trigonal Au2Al2SeTe3 (space group #156) was studied in optB86b-vdW, where its calculated band gap E_g equals 0.0 eV.
Within MACE-MPA-0 (machine-learned potential), triclinic Na2InSbIBr5 (space group #1) is found to have a bulk elastic modulus of 15 GPa.
orthorhombic AlB2PAs2 (space group #44) (P = 5 GPa) was studied in GGA-PBEsol, where its mean atomic volume equals 15 Å³/atom.
Within r²SCAN, Zr2Te (space group P63/mmc) (on the lattice of Zr2Se) (remark: without LO-TO splitting) is found to have an ω_max(Γ) of 286 cm^-1.
tetragonal La2MnO4 (space group #139) was studied in vdW-DF2 (remark: not the ground state), where its density of states within about 0.2 eV of the Fermi energy equals 0.411 states/eV per atom, its electron spin polarization in an energy window around E_F equals -75.75 % and its maximum spin magnetic moment on a single atom equals 3.778 μ_B.
When ZnSiO3 (amorphous) at ambient pressure is measured, the refractive index is 1.65 (at 589 nm). ilmenite-type ZnSiO3 (space group R-3) (at 5 GPa) was studied in GGA-PBEsol, where its min. optical phonon freq. at Γ (imag. as negative) equals 151.1 cm^-1, its average ε_∞ equals 3.814, its isotropically averaged refractive index n(λ → ∞) equals 1.953 and its linear birefringence (e-ray index minus o-ray index) equals 0.023.
orthorhombic Cu2In4SbAsTe4 (space group #21) was studied in r²SCAN (remark: without LO-TO splitting), where its ω_max(Γ) equals 206 cm^-1.
Ni3InN (space group Pm-3m) was studied in GGA-PBEsol, where its ΔH_f equals -0.2 eV/atom.
Mg2CdSe2Te (space group Cmc21) (-3% uniaxial strain along [100]) was studied in GGA-PBEsol, where its ε_s equals 9.
Within LDA, TaHfSi (space group Fmmm) is found to have a density of states within about 0.2 eV of the Fermi energy of 0.534 states/eV per atom.
Within rev-vdW-DF2, orthorhombic BiSbIn2O6 (space group #31) is found to have a calculated band gap E_g of 2.0 eV.
Within PBEsol+DMFT, orthorhombic BaSr3Co2Pd2N2 (space group #69) (+1% equibiaxial strain in (010)) is found to have a largest long-lived d-shell local moment in the paramagnetic state of 1.681 μ_B and a largest instantaneous d-shell magnetic moment of 2.014 μ_B.